First-principles data

Q: What does GGA-PBEsol give for tetragonal Ni2HfSi2 (space group I4/mmm, no. 139) (+2% [001] uniaxial strain, lateral dimensions fixed)?
A: The phonon resistivity ρ_ph perpendicular to c at T = 300 K is 16.33 micro-ohm cm, the c-axis ρ_e-ph at 300 K is 8.881 micro-ohm cm, the total EPC strength λ is 0.287 and the electron mean free path at 300 K is 8.477 nm.

Q: What does r2SCAN+SOC give for hexagonal ZnIrLa (space group P-6m2, no. 187)?
A: The electronic density of states near the Fermi level (within about 0.2 eV) is 0.474 states/eV per atom.

Q: What does r²SCAN give for monoclinic GaIn4ScN6 (space group C2/m, no. 12)?
A: The formation energy per atom is -0.30 eV per atom.

Task: estimate the r²SCAN result for orthorhombic InSc2YN4 (space group Cmmm, no. 65) (+1% equibiaxial strain in (001)).
Answer: length of lattice vector a 6.584 Å, lattice parameter b 9.473 Å, length of lattice vector c 3.284 Å, density 5.670 g cm⁻³, average nearest-neighbour interatomic distance 2.320 Å and minimum distance from Sc to its nearest neighbors 2.325 Å

Task: estimate the r²SCAN result for trigonal Bi2SnZnK2 (space group P3m1, no. 156) (remark: without LO-TO splitting).
Answer: highest-frequency Γ mode without LO–TO splitting 174 cm^-1

Q: What does LDA give for tetragonal AuCs3I2 (space group I4/mmm, no. 139)?
A: The m_e* is 0.50 mₑ.

Task: estimate the HSE12s result for tetragonal AlZn5Ag2 (space group I4/mmm, no. 139).
Answer: calculated band-gap energy 0.00 eV

Q: What does AM05 give for tetragonal ZrHf2C2N (space group I4mm, no. 107) (remark: doubtful: it includes the strain energy of another functional's geometry)?
A: The formation energy per atom is -1.30 eV per atom.

Q: What does SOGGA give for cubic Ru3HfN4 (space group Pm-3m, no. 221)?
A: The formation energy per atom is -0.04 eV per atom.

Q: What does HISS give for monoclinic ordered Sc0.5Ga0.5N (space group Cm, no. 8)?
A: The calculated E_g^dir is 3.739 eV.

Q: What does GGA-PBEsol give for YNiP (space group P63/mmc) (remark: without LO-TO splitting)?
A: The highest-frequency Γ mode without LO–TO splitting is 370 cm^-1.

Q: What does r²SCAN give for Ac2NOCl (space group P3m1)?
A: The mean high-frequency relative permittivity is 4.505, the orientationally averaged refractive index in the long-wavelength limit is 2.123 and the birefringence (n_e − n_o) is -0.063.

Task: estimate the GGA-PBEsol result for cubic SnCu2Y (space group Fm-3m, no. 225) (remark: doubtful).
Answer: Fermi velocity averaged over the Fermi surface 8.875 10⁵ m/s

Q: What does HSE give for La2Zn3 (space group P-3m1)?
A: The calculated band-gap energy is 0.00 eV.

Q: What does r2SCAN+D3(BJ) give for Au2BrI (space group P42cm) (remark: without LO-TO splitting)?
A: The highest-frequency Γ mode without LO–TO splitting is 225 cm^-1.

Task: estimate the HSE06+D3(BJ) result for AuInTe2 (space group P1).
Answer: formation energy per atom -0.17 eV per atom

Q: What does GGA-PBEsol give for NdCoSi3 (space group I4mm)?
A: The magnetic moment is 0.65 Bohr magnetons per atom.

Q: What does optB88-vdW give for cubic W2TiTa (space group Fm-3m, no. 225)?
A: The B_0 is 221 GPa.

Task: estimate the r²SCAN result for La2AgMg (space group Amm2).
Answer: volume 29.3 Å^3/atom

Q: What does PBEsol+D3(BJ) give for RbLiCdS2 (space group P3m1)?
A: The hole eff. mass (directional harmonic avg.) is 0.628 mₑ.

Task: estimate the r²SCAN result for rhombohedral MoRb3O3F3 (space group R3, no. 146).
Answer: lowest optical-branch frequency at the BZ center (negative for an imaginary mode) 59.65 cm^-1

Task: estimate the PET-OMAD-S (machine-learned potential) result for trigonal GaSrP (space group P3m1, no. 156).
Answer: lowest optical-branch frequency at the BZ center (negative for an imaginary mode) 127.5 cm^-1

Q: What does GGA-PBEsol give for trigonal MgSrO2 (space group P3121, no. 152)?
A: The m_e* is 0.38 mₑ.

Task: estimate the GGA-PBEsol result for tetragonal AlGa2Hf (space group I4/mmm, no. 139).
Answer: volume 16.5 Å^3/atom